Computed values

We ran DFT (r2SCAN) on an ordered alloy with gallium at a site fraction x = 1/6 on the aluminum sublattice of aluminum nitride (space group P6$_{3}$mc) (wurtzite phase, neutral Al$_{5}$GaN$_{6}$ cell with P31m symmetry, sheared on the (10-10) plane in the [-12-10] direction, all other stresses relaxed to zero) and found that its ΔV/V$_{0}$ at shear strain γ = 1.4% is 0.0 %, its ΔV/V$_{0}$ at shear strain γ = 3.5% is 0.0 %, its ΔV/V$_{0}$ at shear strain γ = 7% is -0.1 %, its ΔV/V$_{0}$ at shear strain γ = 10.5% is -0.3 %, its ΔV/V$_{0}$ at shear strain γ = 14% is -0.6 % and its ΔV/V$_{0}$ at shear strain γ = 17.5% is -1.1 %. We ran DFT (r2SCAN) on Cd-substituted GaAs (F-43m, 3.7% Cd occupancy on the Ga site, 8.1×10²⁰ cm⁻³) (periodic dopants in the neutral charge state, lattice vectors of the r2SCAN-relaxed undoped host, spin-orbit effects omitted) (remark: not checked against measurements) and found that its ΔE on doping of the lowest split VBM level is -0.519 eV, its weight of the lowest split VBM level in the spectral function is 11 %, its energy of the second-lowest VBM-derived level in the doped crystal relative to the undoped VBM is 0.149 eV and its share of the valence-band-edge spectral weight in the second-lowest split level is 88 %. When the ligand transfer O* + SO2Cl2 → O-SO2Cl* + Cl*, which hands Cl to a top Hf atom (originally bonded to 5 O) on amorphous HfO$_{2}$ at zero adsorbate coverage (lateral cell area of 1.19 nm²) is calculated with r2SCAN+rVV10 (remark: not checked against measurements; one patch of a glass that a learned potential made), the activation barrier relative to the adsorbed state is 0.37 eV, the saddle-point energy relative to the separated reactants is -0.64 eV, the transition-state energy relative to the final state, E$_{TS}$ − E$_{FS}$ is 2.51 eV and the E$_{a}$,overall (largest rise from any state to a later one) is 0.37 eV. When layered hexagonal (held flat) GaN with La on 8.33% of the cation sites (clamped to the wurtzite phase's (0001) plane at +2% biaxial strain, one quasi-random Ga44La4N48 cell) is calculated with r2SCAN+rVV10, the mean q$_{B}$(Ga) is 1.67 e, the mean q$_{B}$(La) is 1.85 e and the mean q$_{B}$(N) is -1.69 e.